DFT results

Formula	Symmetry	Case	Functional	Remark	Result	observed
AlNbO4	C2/c	-	DFT-PBEsol	-	theoretical direct band gap 3.016 eV	-
monoclinic TaPt2Se4Te2	#12	-	rev-vdW-DF2	-	near-Fermi-level density of states (DOS, window half-width ≈ 0.2 eV) 0.733 states/eV per atom	-
tetragonal BaZn2PtAu	#107	-	rVV10	-	near-Fermi-level density of states (DOS, window half-width ≈ 0.2 eV) 0.432 states/eV per atom	-
cubic Ba2ZrTiS6	#225	-	DFT-PBEsol	-	formation enthalpy -1.8 eV/atom	-
BaCaBO3F	P-6	-	DFT (LDA)	-	formation enthalpy -3.6 eV/atom	-
hexagonal Fe3Pt3Sb2As	#174	-	r2SCAN+rVV10	-	theoretical band gap 0.0 eV	-
orthorhombic ScIrGa2	#63	uniaxial ε_[010] = +3%, ε_⊥ = 0	PET-OMat-S (machine-learned potential)	-	strain energy 8.117 meV per atom; axial stress under uniaxial loading (tensile positive) 4.904 GPa	-
tetragonal Ba2CrTaSO5	#107	-	DFT-r2SCAN	not the ground state; without LO-TO splitting	ω_max(Γ) 714 cm-1	-
tetragonal RbMgH2Cl	#123	-	DFT-r2SCAN	-	highest Γ-point phonon frequency of the simulation cell 981.3 cm-1	-
orthorhombic barium stannate (BaSnO3)	#63	-	DFT-PBEsol	-	theoretical direct band gap 2.175 eV	BaSnO3 (Pm-3m): smallest direct gap = 3.5 eV (single crystal, onset of direct absorption, approximate, ellipsometry)
trigonal YLu2Cd3	#164	-	DFT-r2SCAN	-	near-Fermi-level density of states (DOS, window half-width ≈ 0.4 eV) 0.683 states/eV per atom; mixing energy relative to YCd and LuCd in the Pm-3m structure -0.337 meV per atom	-
cubic magnesium telluride (MgTe)	#216	-	DFT-HSE06	-	theoretical direct band gap 3.264 eV	band gap = 3.4 eV (zincblende, direct, low temperature)
ZrSn2S4Se2	Cm	-	DFT-HSE06	-	theoretical band gap 1.1 eV	-
orthorhombic TaMoCN	#31	-	DFT-PBEsol	-	ρ(300 K) 46 μΩ-cm	-
Ti5Mo3	Im-3m	-	DFT-HSE06	-	near-Fermi-level density of states (DOS, window half-width ≈ 0.2 eV) 1.103 states/eV per atom	-
Cu2Sn2AsBiSb2	C2	-	PET-MAD-S 1.6 (machine-learned potential)	-	lowest optical-branch frequency at the BZ center (negative for an imaginary mode) 43.07 cm-1	-
tetragonal tin carbide (SnC)	#136	-	DFT-PBEsol	-	atomic volume 17 Å³ per atom	-
orthorhombic InAl2PAs2	#44	-	GFN1-xTB (tight binding)	-	atomic volume 23 Å³ per atom	-
orthorhombic In4AlAs3Sb2	#44	-	HISS	-	theoretical direct band gap 0.826 eV; hole effective mass (harmonic mean over directions) 0.127 m0	-
wurtzite GaN	P63mc	+6.75% shear strain between [11-20] and [1-100]	Tersoff (force field)	-	strain energy 15.05 meV per atom; shear stress component 6.231 GPa	-
L12 PtNi3	-	-	DFT-r2SCAN	-	net magnetization 0.7 μ_B/atom	saturation moment per atom = 0.415 μB (Cu3Au type, 0 K, ordered state)
triclinic GePb2Si2C4Sn	#1	uniaxial strain ε = +0.5% along [001]	DFT-r2SCAN	-	theoretical band gap 0.7 eV	-
monoclinic BaCaO4	#12	-	evGW0@r2SCAN	-	theoretical band gap 5.6 eV	-
tetragonal Ga2AlP3	#119	at 1.5 gigapascals	PBEsol+D3	-	theoretical direct band gap 1.673 eV	-